Computed values

compound & symmetry & system & functional & remark & result \\
\hline
YInPt2O7 & Imma & - & SevenNet-l3i5 (machine-learned potential) & without LO-TO splitting & maximum zone-center phonon frequency (no LO-TO splitting) 612 cm^-1 \\
Ga2Mg2O5 & P63/mmc & constrained to the Mg2In2O5 lattice & TASK & - & me* 0.32 m_0 \\
InGaAl4Sb4P2 & Cm & - & PET-OMAD-S (machine-learned potential) & - & compression modulus 56 GPa \\
MnIr3 & I4/mmm & spins parallel & hybrid DFT (HSE06) & - & calculated VBM–CBM gap 0.00 eV \\